Computed values

compound, system, theory, remark, intrinsic-atomic-orbital (IAO) charge of Si (ground state) [e]
Si3N4 on the polar faces of Al0.25Ga0.75N, Si atom (bonded to 3 N at 1.71 to 1.79 Å and 1 Se at 2.27 Å; bonded to the added Se; 2.1 Å into the amorphous Si3N4 from the interface at the metal face (0001) of Al0.25Ga0.75N) at an N dangling bond (backed by two Si and one Al) with Se in place of the N (charge 0; 1.4 Å into the amorphous Si3N4 from the interface at the metal face (0001) of Al0.25Ga0.75N) in a stack, HSE, one small model of the interface, 1.29
SiO2/Si(001) (model 3), Si atom (bonded to 3 Si at 2.35 to 2.46 Å; 2.4 Å from the defect's centre; 2.5 Å into the Si from the interface) at a Si vacancy with added 2 H (charge 0; 3.4 Å into the Si from the interface) in a stack, HSE, one small model of the interface, -0.08
nitrided SiO2 on Si0.75Ge0.25(110) pseudomorphically strained to Si, Si atom (bonded to 1 N at 1.69 Å and 2 Si at 2.31 Å; 1.7 Å from the defect's centre; 1.2 Å into the Si0.75Ge0.25 from the interface) at an N dangling bond (backed by two Si) (charge +1; 0.2 Å into the Si0.75Ge0.25 from the interface) in a stack, HSE, one small model of the interface; the defect has rebonded away from its first site, 0.63